| Crystal | Symmetry | Method | Nearest-neighbour bond length d(Al–Br) [angstrom] | Nearest-neighbour bond length d(Zn–Br) [angstrom] |
|---|---|---|---|---|
| ZnAl2Br8 | C2/m | r2SCAN+rVV10 | 2.26 | 2.59 |